Within r²SCAN+rVV10, Tl2OsBr4F2 (space group C2/m) is found to have a sizes of spin moments (with spin-orbit coupling, Os) of 0.89 μB.